First-principles data

When tetragonal titanium osmium palladium antimonide (Ti2OsPdSb2) (No. 122) is calculated with DFT-r2SCAN, the electron effective mass in the ab plane is 1.3 m0 and the effective mass of electrons along the crystallographic c axis is 2.2 m0.
We ran r²SCAN+rVV10 on triclinic C9H14O3 (No. 2) and found that its me* at 9° from the (100) plane normal is 2.1 m0 and its effective electron mass along a direction 9° from [010] is 11 m0.
We ran r²SCAN+rVV10 on orthorhombic barium copper telluride (BaCu2Te2) (No. 62) and found that its electron m* (∥ b) is 0.24 m0, its electron effective mass along the a axis is 0.86 m0 and its effective mass of electrons along the crystallographic c axis is 2.5 m0.
When monoclinic C6H16Cl2N2Pd (No. 9) is calculated with r²SCAN+rVV10, the effective electron mass at 3° to the a direction is 1.8 m0, the electron m* (∥ b) is 9.6 m0 and the effective electron mass at 3° to the ab-plane normal is 35 m0.
When monoclinic potassium indium neptunium bromide (K2InNpBr8) (No. 10) is calculated with r²SCAN+rVV10, the electron m* (∥ b) is 0.43 m0, the effective electron mass at 14° to the [101] direction is 1.2 m0 and the effective electron mass at 12° to the [10−1] direction is 3.0 m0.
We ran r²SCAN+U on CrSnMoO6 (P42nm) and found that its electron effective mass in the ab plane is 3.3 m0 and its effective mass of electrons along the crystallographic c axis is 21 m0.
We ran DFT-r2SCAN on orthorhombic RuAsP (No. 31) and found that its electron m* (∥ b) is 0.47 m0, its electron effective mass along the a axis is 0.74 m0 and its effective mass of electrons along the crystallographic c axis is 1.9 m0.
When tetragonal gallium chromium molybdenum oxide (GaCrMoO6) (No. 102) is calculated with r²SCAN+U, the electron effective mass in the ab plane is 3.2 m0 and the effective mass of electrons along the crystallographic c axis is 2.2 m0.
When monoclinic rubidium plutonium sulfide (Rb2PuS3) (No. 12) is calculated with r²SCAN+rVV10, the electron effective mass along the a axis is 5.3 m0 and the electron m* (∥ b) is 20 m0.
When triclinic Cu2MgSi4O12 (No. 2) is calculated with DFT-r2SCAN, the effective electron mass at 12° to the [110] direction is 2.8 m0, the effective electron mass at 22° to the [1−1−1] direction is 6.0 m0 and the effective electron mass at 23° to the [1−11] direction is 11 m0.
When monoclinic potassium copper cadmium fluoride (K3CuCd2F9) (No. 12) is calculated with DFT-r2SCAN, the electron m* (∥ b) is 3.5 m0 and the effective electron mass at 21° to the [101] direction is 8.3 m0.
We ran r²SCAN+rVV10 on RbPuTeBr2 (Cmcm) and found that its electron effective mass along the a axis is 0.83 m0 and its effective mass of electrons along the crystallographic c axis is 0.98 m0.
When triclinic C20H16Cl2N2O4Zn2 (No. 2) is calculated with r²SCAN+rVV10, the effective electron mass at 13° to the [1−10] direction is 2.1 m0 and the effective electron mass at 15° to the [110] direction is 17 m0.
When Cs2KInAs2 (Ibam) is calculated with r²SCAN+rVV10, the effective mass of electrons along the crystallographic c axis is 0.18 m0, the electron effective mass along the a axis is 0.18 m0 and the electron m* (∥ b) is 0.23 m0.
When monoclinic cesium potassium fluoride (CsKF3) (No. 11) is calculated with DFT-r2SCAN, the effective electron mass at 28° to the [10−1] direction is 20 m0.
When tetragonal radium iron bromide (RaFeBr4) (No. 98) is calculated with r²SCAN+U+rVV10, the electron effective mass in the ab plane is 38 m0.
We ran DFT-r2SCAN on MgNb2Rh3Sb3 (Cc) and found that its electron m* (∥ b) is 0.61 m0, its effective electron mass at 10° to the [101] direction is 0.66 m0 and its effective electron mass at 10° to the [10−1] direction is 1.0 m0.
We ran r²SCAN+rVV10 on orthorhombic francium neodymium zinc selenide (FrNdZnSe3) (No. 63) and found that its electron effective mass along the a axis is 0.29 m0, its effective mass of electrons along the crystallographic c axis is 0.48 m0 and its electron m* (∥ b) is 0.93 m0.
We ran r²SCAN+rVV10 on NaInSn2F8 (P2/m) and found that its electron effective mass m* parallel to the reciprocal axis a* is 0.49 m0, its electron m* (∥ b) is 0.63 m0 and its effective mass of electrons along the crystallographic c axis is 0.93 m0.
We ran r²SCAN+rVV10 on triclinic C8H14N4O6P2 (No. 2) and found that its effective electron mass at 14° to the a direction is 1.6 m0 and its effective mass of electrons (15° from the normal to the a–c plane) is 3.5 m0.
When TlPmMo2O8 (P4/nnc) is calculated with DFT-r2SCAN, the electron effective mass in the ab plane is 1.5 m0 and the effective mass of electrons along the crystallographic c axis is 1.6 m0.
When monoclinic Cm2SCl4 (No. 15) is calculated with DFT-r2SCAN, the electron m* (∥ b) is 44 m0.
When orthorhombic RbGa3P6O20 (No. 20) is calculated with DFT-r2SCAN, the effective mass of electrons along the crystallographic c axis is 0.55 m0, the electron m* (∥ b) is 0.56 m0 and the electron effective mass along the a axis is 0.57 m0.
We ran r²SCAN+rVV10 on rhombohedral Sb2Se2S (No. 166) and found that its electron effective mass in the ab plane is 0.15 m0 and its effective mass of electrons along the crystallographic c axis is 0.15 m0.
We ran r²SCAN+rVV10 on orthorhombic potassium thallium silver iodide (KTlAg2I4) (No. 23) and found that its effective mass of electrons along the crystallographic c axis is 1.4 m0, its electron effective mass along the a axis is 1.9 m0 and its electron m* (∥ b) is 2.1 m0.
When tetragonal LuCmV2O8 (No. 119) is calculated with DFT-r2SCAN, the electron effective mass in the ab plane is 1.3 m0 and the effective mass of electrons along the crystallographic c axis is 0.95 m0.
We ran DFT-r2SCAN on orthorhombic cesium silver oxide (Cs3Ag2O4) (No. 63) and found that its effective mass of electrons along the crystallographic c axis is 13 m0 and its electron effective mass along the a axis is 22 m0.
We ran r²SCAN+U on trigonal lithium nickel oxide (Li2NiO2) (No. 164) and found that its electron effective mass in the ab plane is 6.3 m0 and its effective mass of electrons along the crystallographic c axis is 29 m0.
We ran DFT-r2SCAN on monoclinic thallium cadmium neptunium oxide (Tl2CdNp3O12) (No. 12) and found that its electron m* (∥ b) is 24 m0.
When triclinic C12H9NO3 (No. 2) is calculated with r²SCAN+rVV10, the electron effective mass along the a axis is 7.3 m0.
We ran DFT-r2SCAN on orthorhombic ordered Rb0.25K0.5Li0.25H (No. 63) and found that its electron effective mass along the a axis is 0.59 m0, its effective mass of electrons along the crystallographic c axis is 0.73 m0 and its electron m* (∥ b) is 0.99 m0.
We ran r²SCAN+rVV10 on rhombohedral rubidium yttrium niobium sulfide (Rb3Y3NbS8) (No. 166) and found that its electron effective mass in the ab plane is 1.7 m0 and its effective mass of electrons along the crystallographic c axis is 6.9 m0.